Simulation summary

Compound; Space group; System; Theory; Result
orthorhombic SnAu2Ca5; Fmmm; -; DFT (r2SCAN); density of states within about 0.4 eV of the Fermi level 0.594 states/eV per atom
Fe2PtPdNi2; P4/mmm; (101) surface, 10.2 Å film; DFT (r2SCAN); magnetic moment 1.4 μB/atom
Y2CuAgSe4; Pm; -; vdW-DF3-opt2; volume 24 Å³/atom
tetragonal Au2Sc2Mg; P4/mbm; (100) facet, 11.5-Å-thick slab; DFT (r2SCAN); work function 3.5 eV